Calculations on a surface Hf atom (bonded to 5 O, and to O of the adsorbate; 1.9 Å below the adsorbate-free surface's top heavy atom) beside reacted MeOH (split into CH3O (on Hf) and H (on O)) on bare amorphous HfO2 (coverage 0.84 per nm²) with r2SCAN ΔSCF on r2SCAN+rVV10 geometries (remark: its lab check passed, but had no case like this; one small patch, and a learned potential made the glass; other products may be lower; less sure for a transition metal in a compound) yield a XPS chemical shift of Hf 4f7/2 from the substrate component of -0.41 eV, a Hf 4f7/2 CLS in the initial-state approximation, relative to the substrate peak of -0.52 eV and a relaxation contribution to the Hf 4f7/2 chemical shift with respect to the substrate peak of 0.11 eV.